Computed values

We ran SevenNet-0 (machine-learned potential) on Al1 As1 Ga2 P2 in No. 5 and found that its volume is 17.4 Å³/atom.
We ran GGA-PBEsol on U3WN8 in Pm-3m and found that its conduction-band effective mass is 0.85 mₑ.
We ran r²SCAN+SOC on a neutral Ba interstitial in NaBaHgBi in F-43m (32-atom cell, from the pure elements) (remark: doubtful: it includes the strain energy of another functional's geometry) and found that its E_f is 0.96 eV.
When N_{C} in C in No. 191 (on 1 of 36 sublattice sites) is calculated with r2SCAN meta-GGA (remark: doubtful: it includes the strain energy of another functional's geometry), the ΔE_sub is 1.01 eV.
We ran GGA-PBEsol on Os_{Ru} in half-Heusler VRuSb (on 1 of 8 sublattice sites) and found that its ΔE_sub is 0.49 eV.
When Au_{Mg} in Mg1 O8 Si2 Zn3 in No. 44 (on 1 of 4 sublattice sites) is calculated with GGA-PBEsol, the ΔE_sub is 7.45 eV.
When Ti_{Zn}^0 in Al1 Ti2 Zn1 in No. 123 (32 atoms/cell) is calculated with r2SCAN meta-GGA, the avg. 1NN radial relaxation around the defect (+ outward, − inward) is 0.007 Å and the largest host-atom relaxation distance is 0.025 Å.
We ran MACE-MPA-0+D3(BJ) (machine-learned potential) on v_{Se}^0 (3-fold site) in In2 Se5 in No. 87 (supercell of 28 atoms, under indium-rich conditions) and found that its E_f is 0.63 eV.